Simulation summary

| formula | symmetry | case | theory | remark | result |
|---|---|---|---|---|---|
| interstitial B near the Si4O5N2/Si(001) interface | - | 0.5 Å into the amorphous Si4O5N2 from interface 2, bonded to 1 O + 2 Si at charge +1, bonded to 1 N + 1 O + 1 Si at charge -1, Fermi level at the VBM of Si, against α-rhombohedral B | HSE06 | one site in one model; not checked against measurements | formation energy of the defect with charge q = 0 2.59 eV |
| NiSi2 | Fm-3m | neutral Ni vacancy, rich limits set by the pure elements or spontaneous vacancies, ignoring other compounds | r2SCAN | not checked against measurements | formation energy in the Ni-rich limit 1.78 eV; formation energy in the Si-rich limit 1.45 eV |
| H interstitial near the interface between Al2O3 and In-terminated InP(001) | - | 9.1 Å into the InP from interface 1, the upper cation-terminated (001) face of InP against Al2O3, bonded to 1 P at charge +1, bonded to 1 In at charge -1, Fermi level at the VBM of InP, against H2 molecules | HISS | one site in one model; not checked against measurements | formation energy of the defect with charge q = +1 -0.03 eV; formation energy of the defect with charge q = 0 1.80 eV |
| CNH adsorbed on Al/Cu-terminated η2-CuAl(001) (axes b < c < a) | - | - | rev-vdW-DF2 | this method missed its lab check | formation energy taking CH4(g), NH3(g) and H2(g) as reference states 2.25 eV |
| Al(Me-amd)(C2H5) adsorbed on Al-terminated Ni2Al3(10-11) | - | Me-amd: N,N'-dimethylacetamidinate | RPBE//rev-vdW-DF2 | the same calculation in rev-vdW-DF2 missed its lab check | reaction energy to form it from solid aluminum and gaseous CH4, NH3 and H2 5.17 eV |
| interstitial F in amorphous Ga-Zn oxide (Ga:Zn = 2:1) | - | mean over 4 sites with 2 Ga around the defect's anion, Fermi level at the conduction band minimum, against ½F2 | HSE06 | a learned potential made the glass; not checked against measurements | formation energy at charge -1 -3.38 eV |
| interstitial O near the a-HfO2/a-Al2O3 interface | - | 0.9 Å into a-Al2O3 from interface 2, q = +2: 2 O neighbors, q = -2: 2 Al + 2 Hf neighbors, E_F = E_VBM(a-HfO2), O2 molecule reference | r2SCAN | one site in one model; includes a wider rearrangement of the stack; the defect moves or rebonds away from this site; not converged with the cell's size; not checked against measurements | formation energy of the defect with charge q = -1 1.90 eV |
| SiH2I/N(CH3)2-covered tetragonal WSi2(112) (Si-terminated, 4.0 N(CH3)2/nm²) | - | slab area 1.24 × 10⁻¹⁴ cm² per cell | r2SCAN+rVV10//rev-vdW-DF2 | the same calculation in rev-vdW-DF2 missed its lab check on clean surfaces | formation energy taking SiH4(g), HI(g) and H2(g) as reference states -1.34 eV |